First-principles data

SrLaPt2P2 (P63/mmc) was studied in r2SCAN, where its average interband contribution to Im(ε) in the 800–2500 nm range equals 18.
Na2TlAg3Br6 (C2/m, no. 12) was studied in r2SCAN+rVV10, where its electron band mass equals 0.69 m_e.